Task: estimate the SCAN+rVV10 result for Ga_B (next to 1 C) in B6C (#166) (1 in 48) (remark: doubtful: it includes the strain energy of another functional's geometry).
Answer: energy of substitution 3.7 eV

Task: estimate the sX-LDA result for the RbGeSbBr6(11-20) surface (#149) (7.2 Å film).
Answer: calculated band gap 3.0 eV

Task: estimate the DD-r2SCANH result for Ca4O3F2 (C2/m).
Answer: calculated maximum gap around the Fermi energy 7.522 eV and calculated E_LUMO − E_HOMO 7.522 eV

Task: estimate the r2SCAN result for BeNa2S2 (#15).
Answer: calculated maximum gap around the Fermi energy 4.304 eV and calculated E_LUMO − E_HOMO 4.304 eV

Q: What does PBEsol give for the NiRh4(0001) surface (#166) (10.7 Å film)?
A: The workfunction is 5.3 eV.

Task: estimate the PBEsol result for Ca substituting for La in orthorhombic LaInO3 (Pnma) (1 in 8) (remark: doubtful: the moment doesn't fit the electron count, so bands are partly filled on this k-mesh).
Answer: total spin magnetic moment of the cell 0.669 μB and maximum local spin moment 0.040 μB

Q: What does PBEsol give for Hf4Bi3Sb5 (Fmm2)?
A: The calculated band gap is 0.0 eV.

Q: What does r2SCAN give for Pb substituting for Cu in 2H-CuAlO2 (P63/mmc) (1 in 8)?
A: The energy of substitution is 1.6 eV.